Computed values

Calculations on InGa₅ScP₇ (space group R3m) with DFT-PBEsol yield a CBM effective mass of 0.89 m₀.
With vdW-DF3-opt2, we obtain for alpha-lead dioxide (space group Pbcn) (uniaxial strain ε = -0.5% along [100]) a strain energy per atom of 0.083 meV/atom and a uniaxial normal stress (compression negative) of -0.358 GPa.
Calculations on Ta₂Ge (space group I4/mcm) with DFT-PBEsol yield a heat of formation of -0.34 eV per atom.
With PET-OMat-S (machine-learned potential), we obtain for Pt₂CuAl (space group I4/mmm) (remark: without LO-TO splitting) a maximum zone-center phonon frequency (no LO-TO splitting) of 270 cm^-1.